First-principles data

Calculations on SrGaAlSe₄ in P4/nbm with PET-OMat-S (machine-learned potential) yield a Hill-averaged shear modulus G_H of 15.92 GPa, a Hill Young's modulus E_H of 39.65 GPa, an elastic stiffness coefficient c11 of 39.69 GPa, an elastic stiffness coefficient c12 of 16.77 GPa, an elastic stiffness coefficient c13 of 12.07 GPa and an elastic stiffness coefficient c33 of 80.28 GPa.
With optB88-vdW, we obtain for ZrV₂B₂ in I4/mmm a near-Fermi-level density of states (DOS, window half-width ≈ 0.4 eV) of 0.534 states/eV per atom.
Calculations on CoIrSb₂P₂ in Pc with sX-LDA (remark: doubtful: it includes the strain energy of another functional's geometry) yield an enthalpy of mixing ΔH_mix from the P21/c end members IrSbP and CoSbP of 18.94 meV per atom.
Calculations on Ti substituting for Nb in cubic perovskite BaNbO3 in Pm-3m (12.5% Ti) with optB86b-vdW yield a near-Fermi-level density of states (DOS, window half-width ≈ 0.4 eV) of 0.271 states/eV per atom.
Calculations on BaZn₃Ga in I4mm with PBEsol yield a lowest zone-centre optic mode frequency (negative when imaginary) of 60.06 cm-1.
Calculations on the (100) surface of SrTiO₃ in P2₁/m (10.8 Å thick film) with LDA+U (remark: doubtful: it includes the strain energy of another functional's geometry) yield a surface formation energy of 1.03 J/m^2.
Calculations on the (112̄0) surface of Au₂AgCuIn in R3m (5.9 Å thick film) with HSE06 (remark: doubtful) yield a near-Fermi-level density of states (DOS, window half-width ≈ 0.2 eV) of 0.236 states/eV per atom.
With LDA, we obtain for Au2InAl3 in P-4m2 a near-Fermi-level density of states (DOS, window half-width ≈ 0.4 eV) of 0.286 states/eV per atom.
With PET-OMat-S (machine-learned potential), we obtain for InSn₂Te₄ in I4̄2d a cell volume per atom of 35.9 Å³/atom.
Calculations on a 2D form of TiSn₃S₈ in P2/m (thickness 1 layer) with N12-SX yield a theoretical E_g (direct) of 1.974 eV.
Calculations on the neutral point defect Nᵢ in Mn₂CoGe in P4/mmm (32-atom cell, chemical potentials of the pure elements) with PBEsol yield a formation energy of -1.34 eV.
Calculations on the (10-10) surface of MgAu2Ga in P63/mmc (3.8 Å film) with PBEsol (remark: doubtful) yield a near-Fermi-level density of states (DOS, window half-width ≈ 0.2 eV) of 0.352 states/eV per atom.
With r2SCAN, we obtain for the neutral point defect V_Mo (next to 5 S and 1 Te) in a sheet of Mo₄S₅Se₂Te (supercell of 36 atoms) a theoretical E_gap (HOMO-LUMO) of 0.000 eV.
With r²SCAN+SOC, we obtain for the (112̄0) surface of RaCd₂P₂ in P3̄m1 (8.8 Å thick film) an EA of 2.93 eV.
With PET-OMat-S (machine-learned potential), we obtain for KMgZn₃Bi₃ in R3m a cell volume per atom of 30.7 Å³/atom.
With HSE06, we obtain for Tl₂ReCl₂Br₄ in C2/m (remark: not the ground state) a cell volume per atom of 31.4 Å³/atom.